Simulation summary

When the Ta-Co-Al compound TaCo₄Al₅ (space group P4/mmm) is calculated with PET-OMat-S (machine-learned potential), the stiffness matrix element C44 is 132.2 GPa, the Voigt-Reuss-Hill Poisson ratio ν_VRH is 0.259, the aggregate compressional wave velocity VP is 6.421 km/s, the transverse sound velocity vt of the polycrystalline aggregate is 3.663 km/s and the Debye temperature (elastic) is 520.8 K. We ran PET-MAD-S 1.6 (machine-learned potential) on gold tin phosphide (AuSn₅P₄) (space group I4/mmm) and found that its stiffness matrix element C44 is 22.96 GPa, its Voigt-Reuss-Hill Poisson ratio ν_VRH is 0.309, its aggregate compressional wave velocity VP is 4.106 km/s, its transverse sound velocity vt of the polycrystalline aggregate is 2.157 km/s and its Debye temperature (elastic) is 257.1 K. When Ga₄AlN₂As₃ (space group R3m) is calculated with PET-OMAD-S (machine-learned potential), the stiffness matrix element C44 is 38.07 GPa, the Voigt-Reuss-Hill Poisson ratio ν_VRH is 0.315, the calculated Vickers hardness (empirical relation) is 5.823 GPa, the aggregate compressional wave velocity VP is 5.202 km/s, the transverse sound velocity vt of the polycrystalline aggregate is 2.705 km/s and the Debye temperature (elastic) is 346.5 K. We ran Stillinger-Weber (force field) on CdHg3Se2Te2 (space group R3m) and found that its stiffness matrix element C44 is 16.29 GPa, its Voigt-Reuss-Hill Poisson ratio ν_VRH is 0.329, its aggregate compressional wave velocity VP is 3.048 km/s, its transverse sound velocity vt of the polycrystalline aggregate is 1.540 km/s and its Debye temperature (elastic) is 164.0 K. We ran MACE-MPA-0 (machine-learned potential) on the Zr-Ni-Cu compound ZrNi₂Cu (space group I4/mmm) and found that its stiffness matrix element C44 is 91.12 GPa, its Voigt-Reuss-Hill Poisson ratio ν_VRH is 0.325, its aggregate compressional wave velocity VP is 5.396 km/s, its transverse sound velocity vt of the polycrystalline aggregate is 2.750 km/s and its Debye temperature (elastic) is 382.7 K. When the Ru-Rh compound Ru₁₁Rh₃ (space group P3m1) is calculated with MACE-MPA-0 (machine-learned potential), the stiffness matrix element C44 is 161.8 GPa and the Voigt-Reuss-Hill Poisson ratio ν_VRH is 0.260. When the Sc-Mo-Al compound Sc₄MoAl₃ (space group I4/mmm) is calculated with HSE06, the stiffness matrix element C44 is 85.66 GPa and the Voigt-Reuss-Hill Poisson ratio ν_VRH is 0.234. We ran PBEsol on barium molybdenum tungsten oxide (Ba₆MoWO₁₂) (space group R3̄) and found that its stiffness matrix element C44 is 17.67 GPa, its highest Gamma-point phonon wavenumber of the calculated cell is 755.6 cm⁻¹, its enthalpy of mixing ΔH_mix from the R3̄ end members Ba₃MoO₆ and Ba₃WO₆ is 1.073 meV atom⁻¹, its Voigt-Reuss-Hill Poisson ratio ν_VRH is 0.382, its aggregate compressional wave velocity VP is 4.466 km/s and its transverse sound velocity vt of the polycrystalline aggregate is 1.954 km/s. We ran PET-OMAD-S (machine-learned potential) on the Pt-Cu-In compound Pt₂CuIn₄ (space group R3̄m) and found that its stiffness matrix element C44 is 28.97 GPa, its Voigt-Reuss-Hill Poisson ratio ν_VRH is 0.409, its aggregate compressional wave velocity VP is 3.312 km/s, its transverse sound velocity vt of the polycrystalline aggregate is 1.300 km/s and its Debye temperature (elastic) is 160.3 K. When sodium titanium tantalum oxide (NaTi₂TaO₆) (space group R3̄) is calculated with SevenNet-0 (machine-learned potential), the stiffness matrix element C44 is 35.55 GPa, the highest Gamma-point phonon wavenumber of the calculated cell is 537.7 cm⁻¹, the Voigt-Reuss-Hill Poisson ratio ν_VRH is 0.288, the aggregate compressional wave velocity VP is 5.299 km/s, the transverse sound velocity vt of the polycrystalline aggregate is 2.892 km/s and the Debye temperature (elastic) is 415.2 K. When the Zr-Bi compound ZrBi (space group P4/nmm) is calculated with PET-OMAD-S (machine-learned potential), the stiffness matrix element C44 is 31.79 GPa, the Voigt-Reuss-Hill Poisson ratio ν_VRH is 0.307, the aggregate compressional wave velocity VP is 3.668 km/s, the transverse sound velocity vt of the polycrystalline aggregate is 1.937 km/s and the Debye temperature (elastic) is 222.4 K. When the Ru-Ni compound RuNi₈ (space group I4/mmm) is calculated with MACE-MPA-0 (machine-learned potential), the stiffness matrix element C44 is 133.8 GPa, the Voigt-Reuss-Hill Poisson ratio ν_VRH is 0.303, the aggregate compressional wave velocity VP is 6.099 km/s, the transverse sound velocity vt of the polycrystalline aggregate is 3.245 km/s and the Debye temperature (elastic) is 480.7 K.